Computed values

polar o-Hf0.5Zr0.5O2 with 6.25% of the cations replaced by Al and 1.56% of the O sites left vacant as compensation, Hf15Zr15Al2O63 SQS (one configuration), (001) film strained biaxially by -2%, collective polarization reversal with role reversal of polar and spacer layers by DFT (PBEsol) (remark: not checked against measurements) → polarization reversal barrier 38.8 meV per formula unit, energy of the switched state referenced to the as-built state, dopants staying on the same sites 30.3 meV per formula unit, spontaneous polarization P_s (half the switched charge along c) 48.1 μC cm⁻²
wurtzite AlN with 8.33% Gd on the cation sublattice, (0001) layer, -1% biaxial strain, one quasi-random Al44Gd4N48 structure, lowest polarization-inversion path found with no constraint on the path, 48 formula units by DFT (LDA) (remark: not checked against measurements) → polarization reversal barrier 75.7 meV per formula unit
polar orthorhombic (Pca21) Hf0.5Zr0.5O2 with Sc on 12.5% of the cation sites and compensating vacancies on 3.12% of the O sites, stress-free, one quasi-random Hf14Zr14Sc4O62 cell, uniform polarization reversal through the tetragonal structure by DFT (r2SCAN) (remark: not checked against measurements) → polarization reversal barrier 26.3 meV per formula unit, energy of the switched state referenced to the as-built state, dopants staying on the same sites 6.9 meV per formula unit, spontaneous polarization P_s (half the switched charge along c) 40.6 μC cm⁻²
wurtzite AlN with 8.33% Y on the cation sublattice, zero stress, one Al44Y4N48 SQS supercell, coherent switching path through the planar layered-hexagonal structure by DFT (r2SCAN) (remark: not checked against measurements) → polarization reversal barrier 226.4 meV per formula unit, energy of the switched state referenced to the as-built state, dopants staying on the same sites 0.6 meV per formula unit
polar orthorhombic (Pca21) HfO2 with La on 6.25% of the cation sites, Y on 6.25% of the cation sites and compensating vacancies on 3.12% of the O sites, stress-free, one quasi-random Hf28La2Y2O62 cell, uniform polarization reversal with oxygen crossing the cation planes, through Pbcm by r2SCAN+rVV10 (remark: not checked against measurements) → polarization reversal barrier 164.6 meV per formula unit, energy of the switched state referenced to the as-built state, dopants staying on the same sites -0.6 meV per formula unit, spontaneous polarization P_s (half the switched charge along c) 71.0 μC cm⁻²
polar orthorhombic (Pca21) Hf0.5Zr0.5O2 with Sc on 6.25% of the cation sites and compensating vacancies on 1.56% of the O sites, (111) film at 0% biaxial strain, one quasi-random Hf15Zr15Sc2O63 cell, uniform polarization reversal through the tetragonal structure by r2SCAN+rVV10 (remark: not checked against measurements) → polarization reversal barrier 48.3 meV per formula unit, energy of the switched state referenced to the as-built state, dopants staying on the same sites 6.3 meV per formula unit, spontaneous polarization P_s (half the switched charge along c) 50.1 μC cm⁻², out-of-plane spontaneous polarization 29.1 μC cm⁻²
polar orthorhombic (Pca21) HfO2 with La on 3.12% of the cation sites, Gd on 3.12% of the cation sites and compensating vacancies on 1.56% of the O sites, stress-free, one quasi-random Hf30LaGdO63 cell, uniform polarization reversal with oxygen crossing the cation planes, through Pbcm by DFT (LDA) (remark: not checked against measurements) → polarization reversal barrier 150.2 meV per formula unit, energy of the switched state referenced to the as-built state, dopants staying on the same sites -3.7 meV per formula unit, spontaneous polarization P_s (half the switched charge along c) 66.0 μC cm⁻²
polar orthorhombic (Pca21) ZrO2 with Al on 6.25% of the cation sites and F on 3.12% of the anion sites, stress-free cell, one SQS of composition Zr30Al2O62F2, uniform +P to -P reversal, polar ↔ spacer layers by r2SCAN+rVV10 (remark: not checked against measurements) → polarization reversal barrier 40.5 meV per formula unit, energy of the switched state referenced to the as-built state, dopants staying on the same sites 31.2 meV per formula unit, spontaneous polarization P_s (half the switched charge along c) 43.6 μC cm⁻²
polar orthorhombic (Pca21) ZrO2 with Sc on 6.25% of the cation sites and compensating vacancies on 1.56% of the O sites, (111) film at +1% biaxial strain, one quasi-random Zr30Sc2O63 cell, lowest unconstrained path found for polarization reversal in 32 formula units by r2SCAN+rVV10 (remark: not checked against measurements) → polarization reversal barrier 26.1 meV per formula unit
Be,O-codoped wurtzite Al0.67Sc0.33N with 4.17% of the cation sites occupied by Be and 4.17% of the anion sites by O, zero external stress, single Al30Sc16Be2N46O2 SQS cell, lowest-lying free (unconstrained) switching path found, 48-f.u. cell by DFT (PBEsol) (remark: not checked against measurements) → polarization reversal barrier 55.0 meV per formula unit
polar orthorhombic (Pca21) HfO2 with Sc on 6.25% of the cation sites and F on 3.12% of the anion sites, σ = 0, Hf30Sc2O62F2 SQS (one configuration), homogeneous P reversal through Pbcm, O anions traversing the metal planes by DFT (LDA) (remark: not checked against measurements) → polarization reversal barrier 157.3 meV per formula unit, energy of the switched state referenced to the as-built state, dopants staying on the same sites 0.0 meV per formula unit, spontaneous polarization P_s (half the switched charge along c) 65.8 μC cm⁻²
polar orthorhombic (Pca21) ZrO2 with La on 6.25% of the cation sites and Ta on 6.25% of the cation sites, stress-free cell, one SQS of composition Zr28La2Ta2O64, uniform +P to -P reversal, polar ↔ spacer layers by HSE06 on r2SCAN+rVV10 geometries (remark: not checked against measurements) → polarization reversal barrier 27.3 meV per formula unit
polar orthorhombic (Pca21) Hf0.5Zr0.5O2 with Bi on 12.5% of the cation sites and compensating vacancies on 3.12% of the O sites, stress-free, one quasi-random Hf14Zr14Bi4O62 cell, uniform polarization reversal with the polar and spacer layers swapping roles by DFT (LDA) (remark: not checked against measurements) → polarization reversal barrier 27.8 meV per formula unit, energy of the switched state referenced to the as-built state, dopants staying on the same sites 19.8 meV per formula unit, spontaneous polarization P_s (half the switched charge along c) 43.2 μC cm⁻²
polar o-Hf0.5Zr0.5O2 with 3.12% of the cations replaced by Mg and 1.56% of the O sites left vacant as compensation, Zr16Hf15MgO63 SQS (one configuration), (001) film strained biaxially by +2%, collective polarization reversal with role reversal of polar and spacer layers by DFT (r2SCAN) (remark: not checked against measurements) → polarization reversal barrier 12.0 meV per formula unit, energy of the switched state referenced to the as-built state, dopants staying on the same sites 10.1 meV per formula unit, spontaneous polarization P_s (half the switched charge along c) 39.6 μC cm⁻²
wurtzite Al0.67Sc0.33N with Ga on 16.7% of the cation sites, (0001) film at +2% biaxial strain, one quasi-random Al24Sc16Ga8N48 cell, lowest unconstrained path found for polarization reversal in 48 formula units by DFT (LDA) (remark: not checked against measurements) → polarization reversal barrier 58.5 meV per formula unit
wurtzite AlN with 8.33% Lu on the cation sublattice, (0001) layer, +1% biaxial strain, one quasi-random Al44Lu4N48 structure, lowest polarization-inversion path found with no constraint on the path, 48 formula units by DFT (r2SCAN) (remark: not checked against measurements) → polarization reversal barrier 73.6 meV per formula unit